Computed values

GGA-PBEsol run on manganese monogermanide (P2_13, #198) finished: formation enthalpy = -0.19 eV atom⁻¹
GGA-PBEsol run on PtSr2 (R-3m, #166) finished: formation enthalpy = -0.55 eV atom⁻¹